First-principles data

1. low-density a-InGaZnO₄ (ρ = 5.53 g/cm³), hydroxyl's H at interstitial H (charge -1; with two electrons trapped on metals): LAK on r²SCAN geometries (remark: such values missed their lab check, which had only other elements; a learned potential made the glass; some sites may ionize in a larger cell; some sites aren't minima in HSE06; most sites include a lasting rearrangement of the glass; most sites are probably less stable than at charge +1) size of the quadrupole coupling C_Q of ²H (mean over the 3 sites where its O is bonded to 3 In) 0.256 MHz, mean magnitude of the ²H quadrupolar coupling constant C_Q over the 4 sites whose O is bonded to 1 In and 1 Ga 0.216 MHz, size of the quadrupole coupling C_Q of ²H (mean over the 3 sites where its O is bonded to 1 In, 1 Ga and 1 Zn) 0.256 MHz, mean magnitude of the ²H quadrupolar coupling constant C_Q over the 3 sites whose O is bonded to 1 In and 1 Zn 0.264 MHz
2. amorphous In-Ga-Zn-O (In:Ga:Zn = 5:1:6), hydroxyl's H at interstitial H (charge -1; with two electrons trapped on metals): DFT (r2SCAN) (remark: such values missed their lab check, which had only other elements; a learned potential made the glass; most sites may ionize in a larger cell; some sites aren't minima in HSE06; most sites include a lasting rearrangement of the glass; most sites are probably less stable than at charge +1) magnitude of the ²H NQCC C_Q, 16-site average 0.241 MHz, smallest absolute ²H quadrupole coupling constant C_Q among 16 sites 0.153 MHz, maximum magnitude of the ²H quadrupolar coupling constant C_Q over 16 sites 0.291 MHz, spread (1 s.d.) in the absolute value of the nuclear quadrupole coupling constant C_Q of ²H among 16 sites 0.042 MHz, mean magnitude of the ²H quadrupolar coupling constant C_Q over the 4 sites whose O is bonded to 2 In and 1 Zn 0.248 MHz, mean magnitude of the ²H quadrupolar coupling constant C_Q over the 5 sites whose O is bonded to 1 In and 1 Zn 0.236 MHz
3. amorphous In-Ga-Zn-O (In:Ga:Zn = 2:1:1), hydroxyl's H at interstitial H (charge -1; with two electrons trapped on metals): LAK on r²SCAN geometries (remark: such values missed their lab check, which had only other elements; a learned potential made the glass; most sites may ionize in a larger cell; some sites aren't minima in HSE06; most sites include a lasting rearrangement of the glass; most sites are probably less stable than at charge +1) magnitude of the ²H NQCC C_Q, 27-site average 0.233 MHz, smallest absolute ²H quadrupole coupling constant C_Q among 27 sites 0.088 MHz, maximum magnitude of the ²H quadrupolar coupling constant C_Q over 27 sites 0.301 MHz, spread (1 s.d.) in the absolute value of the nuclear quadrupole coupling constant C_Q of ²H among 27 sites 0.055 MHz, mean magnitude of the ²H quadrupolar coupling constant C_Q over the 5 sites whose O is bonded to 2 In and 1 Zn 0.254 MHz, size of the quadrupole coupling C_Q of ²H (mean over the 6 sites where its O is bonded to 3 In) 0.231 MHz
4. amorphous In-Ga-Zn-O (In:Ga:Zn = 1:3:6), H on metal at an O vacancy holding two H (charge 0): HSE06 on r²SCAN geometries (remark: such values missed their lab check, which had only other elements; a learned potential made the glass; some sites include a lasting rearrangement of the glass) magnitude of the ²H NQCC C_Q, 8-site average 0.069 MHz, smallest absolute ²H quadrupole coupling constant C_Q among 8 sites 0.046 MHz, maximum magnitude of the ²H quadrupolar coupling constant C_Q over 8 sites 0.084 MHz, spread (1 s.d.) in the absolute value of the nuclear quadrupole coupling constant C_Q of ²H among 8 sites 0.011 MHz